DFT results

vdW-DF2 predicts that MnFeTi2O6 (R3) (remark: not the ground state; doubtful: it includes the strain energy of another functional's geometry) has a formation enthalpy of -2.6 eV atom⁻¹. MACE-MPA-0 (machine-learned potential) predicts that barium hafnium sulfide (I4/mcm) (remark: without LO-TO splitting) has a highest Γ-point phonon frequency of 411 cm^-1. DFT (PBEsol) gives HfMoN2 (P3m1) an average volume per atom of 11 Å³ per atom. DFT (PBEsol) predicts that CsScNb₂O₇ (P4/mmm) has an electron band mass of 0.46 m0. DFT (PBEsol) gives ZrAgZnC2 (I-4m2) (-0.8% biaxial strain in the (001) plane) a calculated bandgap energy of 0.0 eV. When ThIr2 (Fd-3m) is measured, the band gap is 0 eV (a metal, no gap). DFT-LDA predicts that C15 ThIr₂ has a calculated bandgap energy of 0.0 eV. DFT (PBEsol) predicts that DyFePd₄ (P6̄m2) (on the lattice of DyFeNi4) (remark: doubtful) has a density of states N(E) averaged over approximately E_F ± 0.2 eV of 1.486 states/eV per atom. vdW-DF2 gives ZrMoS₄ (P6̄m2) a calculated bandgap energy of 0.0 eV.